Computed values

the gas-phase reaction Cu(dmp) → Cu + dmp, dmp: 3-dimethylaminopropyl; a collision-limit estimate on CCSD(T)//PBE0-D3(BJ) (remark: not checked against measurements; the program warned about an electronic state); maximum possible log10 k∞ at 200 °C, k∞ in s⁻¹ -13.1; maximum possible log10 k∞ at 300 °C, k∞ in s⁻¹ -7.8; maximum possible log10 k∞ at 400 °C, k∞ in s⁻¹ -4.1
gas-phase reaction AlMeF2 → AlF2 + Me; a collision-limit estimate on ωB97M-V//PBE0-D3(BJ) (remark: not checked against measurements); maximum possible log10 k∞ at 200 °C, k∞ in s⁻¹ -22.8; maximum possible log10 k∞ at 300 °C, k∞ in s⁻¹ -15.7; maximum possible log10 k∞ at 400 °C, k∞ in s⁻¹ -10.8
gas-phase reaction GaCl3(py) → GaCl3 + pyridine, py: pyridine; a collision-limit estimate on ωB97M-V//PBE0-D3(BJ) (remark: not checked against measurements); maximum possible log10 k∞ at 200 °C, k∞ in s⁻¹ 2.3
the gas-phase reaction Cr(CO)5(PF3) → Cr(CO)4(PF3) + CO; a collision-limit estimate on ωB97M-V//PBE0-D3(BJ) (remark: not checked against measurements); maximum possible log10 k∞ at 200 °C, k∞ in s⁻¹ 0.1; maximum possible log10 k∞ at 300 °C, k∞ in s⁻¹ 3.3; maximum possible log10 k∞ at 400 °C, k∞ in s⁻¹ 5.6
gas-phase reaction Ni(OAc)2 → Ni(OAc) + OAc; a collision-limit estimate on CCSD(T)//PBE0-D3(BJ) (remark: not checked against measurements; a ground state's spin is unsure; a large T1 diagnostic; the program warned about an electronic state); maximum possible log10 k∞ at 200 °C, k∞ in s⁻¹ -28.1; maximum possible log10 k∞ at 300 °C, k∞ in s⁻¹ -19.9; maximum possible log10 k∞ at 400 °C, k∞ in s⁻¹ -14.1
the gas-phase reaction Hf(OMe)4 → Hf(OMe)3 + OMe; a collision-limit estimate on ωB97M(2)//PBE0-D3(BJ) (remark: not checked against measurements); maximum possible log10 k∞ at 200 °C, k∞ in s⁻¹ -33.5; maximum possible log10 k∞ at 300 °C, k∞ in s⁻¹ -24.1; maximum possible log10 k∞ at 400 °C, k∞ in s⁻¹ -17.5
the gas-phase reaction Ti(CF3)(OMe)3 → Ti(OMe)3 + CF3; a collision-limit estimate on ωB97M(2)//PBE0-D3(BJ) (remark: not checked against measurements); maximum possible log10 k∞ at 200 °C, k∞ in s⁻¹ -8.8; maximum possible log10 k∞ at 300 °C, k∞ in s⁻¹ -3.8; maximum possible log10 k∞ at 400 °C, k∞ in s⁻¹ -0.3
the gas-phase reaction AlMeCl2(NMe3) → AlMeCl2 + NMe3; a collision-limit estimate on r²SCAN-D4//PBE0-D3(BJ) (remark: not checked against measurements); maximum possible log10 k∞ at 200 °C, k∞ in s⁻¹ 2.4; maximum possible log10 k∞ at 300 °C, k∞ in s⁻¹ 5.3; maximum possible log10 k∞ at 400 °C, k∞ in s⁻¹ 7.3
gas-phase reaction Pd(tfac)2 → Pd(tfac) + tfac, tfac: trifluoroacetylacetonato; a collision-limit estimate on ωB97M-V//PBE0-D3(BJ) (remark: not checked against measurements; unsure, as CCSD(T) disagrees); maximum possible log10 k∞ at 400 °C, k∞ in s⁻¹ -2.5
gas-phase reaction SiH3Ph → SiH3 + Ph; a collision-limit estimate on ωB97M(2)//PBE0-D3(BJ) (remark: not checked against measurements); maximum possible log10 k∞ at 200 °C, k∞ in s⁻¹ -27.4; maximum possible log10 k∞ at 300 °C, k∞ in s⁻¹ -19.4; maximum possible log10 k∞ at 400 °C, k∞ in s⁻¹ -13.8